DFT results

DFT-r2SCAN predicts that amorphous Mg0.6Al0.4O1.2 on GaN (remark: a learned potential made the glass) has a density of the insulating layer of 2.823 g/cm³ and an insulator's high-frequency relative permittivity ε_∞ of 2.707.
r2SCAN+rVV10 with HSE06 band edges gives the orthorhombic V2B3(010)/rock-salt NaH(100) interface (remark: this method failed a lab check: a barrier's change between two metals on one substrate) a Schottky barrier Φ_n of 1.29 eV and a Schottky barrier Φ_p of 3.60 eV.
r2SCAN with HSE06 band edges predicts that the AuGa/β-Ga2O3(100) interface (remark: this method failed its lab check) has a Schottky barrier Φ_n of 0.21 eV and a Schottky barrier Φ_p of 3.97 eV.
DFT-HSE06 predicts that S in place of Si at the interface of NiSi2(111) on Si(111), type A (1.95×10¹⁴ per cm²) (remark: a lone dopant may differ; an idealized interface; the same calculation in r2SCAN failed its lab check) has an energy with respect to the main interfacial site when replacing Si in the silicon interior of 0.77 eV, an energy for Si-site substitution in the third atomic layer of Si with respect to the main interfacial site of 0.79 eV, an energy difference ΔE for Si-site substitution in the first NiSi2 atomic layer, measured from the main interface site of 0.00 eV and an E(Si site, bulk NiSi2) − E(main interface site) of 1.21 eV.
DFT-r2SCAN gives crystalline Ta3WN4 on amorphous Al2O3 with 7 O/nm² between them (remark: a learned potential made the glass; this method failed its lab check) an EWF of 5.481 eV.
DFT-r2SCAN gives ScW on amorphous SiO2 (remark: a learned potential made the glass) an EWF of 3.343 eV, a vacuum work function of the separated metal slab of 3.040 eV and an unrelaxed W_ad of 3.287 J/m^2.
r2SCAN+rVV10 predicts that Cmcm ZrSi2(010) on Fd-3m MgRh2O4(100) (remark: this method failed a lab check: work of separation) has an interfacial work of separation of 5.29 J/m^2.
r2SCAN+rVV10 with HSE06 band edges predicts that hexagonal Sc2O2S(0001)/rhombohedral CrGeTe3(0001) has a valence-band edge of Sc2O2S above that of CrGeTe3 of -0.73 eV and a conduction-band edge of Sc2O2S above that of CrGeTe3 of 1.85 eV.
r2SCAN+rVV10 gives trigonal MgBr2(0001)/orthorhombic InPO4(010) an interfacial work of separation of 0.17 J/m^2, a shortest interatomic distance across the interface of 3.06 Å and an interface dipole Δ of -0.16 eV.
DFT-r2SCAN predicts that the Ta2AlC/InAlAs2(110) interface has an interfacial energy of 0.88 J/m^2.
r2SCAN+rVV10 predicts that tetragonal HgI2(001)/rhombohedral MgCO3(10-14) has an interfacial work of separation of 0.25 J/m^2, a shortest interatomic distance across the interface of 3.33 Å and an interface dipole Δ of -0.36 eV.
HSE06 with r2SCAN's spin-orbit shift gives the 2D heterostructure GaS/Mo0.75W0.25S2 a calculated bandgap of Mo0.75W0.25S2 of 2.064 eV and a calculated bandgap of GaS of 3.297 eV.
DFT-r2SCAN gives the LaIr2/Si(110) interface an interfacial energy of -0.18 J/m^2.
DFT-r2SCAN gives NbTa/a-HfSiO4 (remark: a learned potential made the glass; this method failed a lab check: effective work function on HfO₂) an EWF of 4.131 eV.
r2SCAN+rVV10 gives orthorhombic AlInN2(010) [wurtzite (10-10)]/wurtz-stannite Cu2HgSiSe4(110) an interfacial work of separation of 0.90 J/m^2, a shortest interatomic distance across the interface of 1.94 Å and an interface dipole Δ of -0.03 eV.
DFT-r2SCAN gives a-SiO2/largely crystalline HfO2 with a mixed TaO_x–ZrO_x layer (75% Ta, 25% Zr) (remark: a learned potential made the glass) a threshold-voltage change (ΔV_TH) of -0.092 V, a thickness added by the inserted layer of 3.145 Å and a ΔE per cation vs. crystalline oxide of 0.218 eV.
r2SCAN with HSE06's opening predicts that a-SiO2/largely crystalline HfO2 with a mixed WO_x–GeO_x layer (75% W, 25% Ge) (remark: a learned potential made the glass) has a calculated band gap E_g of the slab of 3.723 eV.
r2SCAN with HSE06 band edges predicts that the YCu2/H-terminated diamond(110) interface (remark: this method failed its lab check) has a Schottky barrier Φ_n of 3.72 eV and a Schottky barrier Φ_p of 1.57 eV.
DFT-r2SCAN gives the CuSe2/AlN(000-1) interface an interfacial energy of 1.49 J/m^2.
r2SCAN+rVV10 predicts that L10 NbIr(101)/tetragonal AgInSe2(101) has a shortest interatomic distance across the interface of 2.49 Å and an interface dipole Δ of -0.62 eV.
r2SCAN+rVV10 with dielectric-dependent hybrid r2SCAN band edges gives tetragonal InGaAs2(100) [zincblende (110)]/cubic Ge(110) (remark: not checked against measurements) a valence-band edge of InGaAs2 above that of Ge of -0.46 eV and a conduction-band edge of InGaAs2 above that of Ge of -0.49 eV.
r2SCAN+rVV10 gives monoclinic ScNbO4(010)/monoclinic LaVO4(001) an interfacial work of separation of 1.00 J/m^2, a shortest interatomic distance across the interface of 2.18 Å and an interface dipole Δ of 0.52 eV.
r2SCAN+rVV10 with HSE06 band edges predicts that the Tl(0001)–A-type sesquioxide-structured La2O3(0001) interface has a Schottky barrier Φ_n of 1.92 eV.
r2SCAN with HSE06 band edges gives the HfIr3/CdZnTe2(001) interface (remark: this method failed its lab check) a Schottky barrier Φ_n of 0.76 eV and a Schottky barrier Φ_p of 0.72 eV.
r2SCAN+rVV10 gives the CuZn(110)–W5Si3-structured W5Si3(101) interface an interfacial work of separation of 3.11 J/m^2, a work of adhesion (limited to the metal's work of cohesion) of 3.11 J/m^2, a contact angle (CA) of 23 deg and an interfacial distance of 1.94 Å.
r2SCAN+rVV10 predicts that rock-salt MgO(100)/hexagonal AlN(10-10) (remark: this method missed its lab check) has a valence-band edge of MgO above that of AlN of -0.92 eV and a conduction-band edge of MgO above that of AlN of -0.05 eV. As measured, the interface of AlN with MgO has a valence band offset of 0.2 eV (AlN's edge is the higher, film, XPS) and a conduction band offset of 1.5 eV (MgO's edge is the higher, film, XPS).
HSE06 + spin-orbit coupling predicts that the AlSb/Al0.5625Ga0.4375As0.125Sb0.875 interface on a (001) AlSb substrate has a conduction-band edge of Al0.5625Ga0.4375As0.125Sb0.875 above that of AlSb of -0.189 eV, a valence-band edge of AlSb above that of Al0.5625Ga0.4375As0.125Sb0.875 of -0.211 eV, a calculated bandgap of AlSb of 1.543 eV and a calculated bandgap of Al0.5625Ga0.4375As0.125Sb0.875 of 1.144 eV.
r2SCAN with HSE06 band edges gives the VIr/ZnO(10-10) interface (remark: this method failed its lab check) a Schottky barrier Φ_n of -0.13 eV and a Schottky barrier Φ_p of 2.62 eV.
DFT-HSE06 gives platinum substitution for tungsten at the WSi2(110)/Si(001) interface (1.12×10¹⁴ per cm²) (remark: another sort of site lies lower; an idealized interface; the same calculation in r2SCAN failed its lab check) an interfacial substitutional (Si site) energy offset from the main interface site of -0.09 eV, a substitutional impurity energy on the tungsten site in the second atomic plane of WSi2, referenced to the principal interface site of 0.00 eV and an E(W site, bulk WSi2) − E(main interface site) of 2.68 eV.
r2SCAN+rVV10 gives I4/mmm NbPd3(112) on P63/mmc WS2(0001) a shortest interatomic distance across the interface of 2.49 Å and an interface dipole Δ of 0.28 eV.
DFT-r2SCAN predicts that largely disordered La3Mg on amorphous ZrO2 (remark: a learned potential made the glass; this method failed its lab check) has an EWF of 3.378 eV.
r2SCAN+rVV10 gives cubic SrO(100)/zinc-blende BeTe(100) an interfacial work of separation of 1.41 J/m^2, a shortest interatomic distance across the interface of 1.51 Å and an interface dipole Δ of -4.19 eV.